Q: What does r²SCAN give for KHoMo2O8 (space group Pbcn)?
A: The energy offset between the first and second valence bands is 0.00 eV.

Task: estimate the r²SCAN result for MgGeSiO5 (space group C2/c).
Answer: energy offset between the first and second valence bands 0.38 eV

Task: estimate the r2SCAN+rVV10 result for C22H16Ag4N14O12 (space group P-1).
Answer: energy offset between the first and second valence bands 0.10 eV

Task: estimate the r²SCAN result for CaSi(BO3)2 (space group R-3).
Answer: energy offset between the first and second valence bands 0.00 eV

Q: What does r2SCAN+rVV10 give for C10H16N2O3S4 (space group C2/c)?
A: The energy offset between the first and second valence bands is 0.00 eV.

Task: estimate the r²SCAN result for Ho2Ti2O7 (space group Fd-3m).
Answer: energy offset between the first and second valence bands 0.00 eV

Task: estimate the r²SCAN result for LaAlO3 (space group C2/c).
Answer: energy offset between the first and second valence bands 0.03 eV

Q: What does r2SCAN+rVV10 give for MgAs2Te4 (space group R-3m)?
A: The energy offset between the first and second valence bands is 0.11 eV.

Task: estimate the r2SCAN+rVV10 result for VF5 (space group P2_12_12_1).
Answer: energy offset between the first and second valence bands 0.00 eV

Q: What does r2SCAN+rVV10 give for BeNH (space group P4/nmm)?
A: The energy offset between the first and second valence bands is 0.00 eV.

Q: What does r²SCAN give for ordered Sr0.5Ca0.5Zr4P6O24 (space group P-1)?
A: The energy offset between the first and second valence bands is 0.00 eV.

Task: estimate the r2SCAN+rVV10 result for Rb2Tb2ZrS6 (space group C2/m).
Answer: energy offset between the first and second valence bands 0.00 eV

Task: estimate the r2SCAN+rVV10 result for Na2SrI2Br2 (space group C2/m).
Answer: energy offset between the first and second valence bands 0.07 eV

Q: What does r2SCAN+rVV10 give for Rb2TlCaBr5 (space group P4/mmm)?
A: The energy offset between the first and second valence bands is 0.34 eV.

Q: What does r²SCAN give for delafossite SmCuO2?
A: The energy offset between the first and second valence bands is 0.00 eV.

Q: What does r²SCAN give for K2CdF4 (space group Pbam)?
A: The energy offset between the first and second valence bands is 0.00 eV.

Task: estimate the r²SCAN result for Rb4U5O16Cl2 (space group P21/c).
Answer: energy offset between the first and second valence bands 0.00 eV

Task: estimate the r²SCAN result for Zn3(VO)2(PO4)4 (space group Fmm2).
Answer: energy offset between the first and second valence bands 0.07 eV

Q: What does r2SCAN+rVV10 give for Hg2SO4 (space group P2/c)?
A: The energy offset between the first and second valence bands is 0.66 eV.

Q: What does r²SCAN give for cubic double perovskite Sr2AlNbO6?
A: The energy offset between the first and second valence bands is 0.00 eV.

Q: What does r²SCAN give for PbLa2F8 (space group C2/m)?
A: The energy offset between the first and second valence bands is 1.14 eV.

Task: estimate the r2SCAN+rVV10 result for C5H8O4 (space group C2/c).
Answer: energy offset between the first and second valence bands 0.06 eV

Task: estimate the r2SCAN+rVV10 result for HgReO4Cl (space group C2/m).
Answer: energy offset between the first and second valence bands 0.11 eV

Task: estimate the r2SCAN+rVV10 result for Rb3CuS2 (space group R-3c).
Answer: energy offset between the first and second valence bands 0.00 eV

Task: estimate the r2SCAN+rVV10 result for TlCuTiTe3 (space group P2_1/m).
Answer: energy offset between the first and second valence bands 0.02 eV

Task: estimate the r²SCAN result for Li2CeS3 (space group C2/c).
Answer: energy offset between the first and second valence bands 0.19 eV

Task: estimate the r2SCAN+rVV10 result for BeBrCl (space group Ima2).
Answer: energy offset between the first and second valence bands 0.20 eV

Q: What does r2SCAN+rVV10 give for Sr2MgCl6 (space group P2_1/c)?
A: The energy offset between the first and second valence bands is 0.01 eV.

Task: estimate the r²SCAN result for Bi6O7Cl3F (space group Pnma).
Answer: energy offset between the first and second valence bands 0.00 eV

Task: estimate the r2SCAN+rVV10 result for C10H14AgNO6S (space group P2_1).
Answer: energy offset between the first and second valence bands 0.00 eV

Q: What does r²SCAN give for Li4SrBi2 (space group R-3m)?
A: The energy offset between the first and second valence bands is 0.00 eV.

Q: What does r2SCAN+rVV10 give for Cs2RbPb2Cl7 (space group I4/mmm)?
A: The energy offset between the first and second valence bands is 0.29 eV.